Computed values

crystal & system & theory & remark & adsorption energy with surface reaction, referenced to the gas-phase molecule (exothermic negative) [eV] \\
\hline
hexafluorobutadiene adsorbed on GaN(0001), with NH2 on three in four of the top Ga atoms and NH3 on the rest & coverage 0.95 per nm², reacted: split into C4H2NF5 (with NH2 from the surface, unbound) and F (on Ga), 1 C-F bond opened & r2SCAN+rVV10 & not checked against measurements; the slab has an unscreened polarization field; other products may be lower & -2.41 \\